First-principles data

Task: estimate the PBEsol on r2SCAN+rVV10 geometries result for an unsupported 6-cation-layer (001) slab cleaved from ferroelectric o-HfO₂ (Pca21) (c as the polar axis, (1×2) cell, adsorbates: 2 OH⁻ (positive face) and 2 H⁺ (negative face), defects per 52 Å² cell: 2 Dy_Hf and 1 V_O, dopant site: outermost cation layer at the negative polar face) (remark: the same calculation in r2SCAN+rVV10 missed its lab check; the doped film is only metastable with the dopants in the middle).
Answer: segregation energy from the film's middle (negative if favorable) -0.296 eV per Dy